## amorphous InGaZnO4 of low density (5.53 g/cm³), In atom (bonded to 5 O; 3.93 Å from the defect) at an O vacancy holding one H (charge -1; as H on metal; the missing O was bonded to 3 In and 1 Ga; nearest metals Zn at 1.4 Å, In at 1.8 Å, In at 2.3 Å, Ga at 3.0 Å and Ga at 3.5 Å)
LAK on r2SCAN geometries results
remark: such values missed their lab check, which had only other elements; a learned potential made the glass; metals trap two of the electrons, and in HSE06 such forms are almost never as stable as charge +1; includes a lasting rearrangement of the glass
C_Q(¹¹⁵In): 139 MHz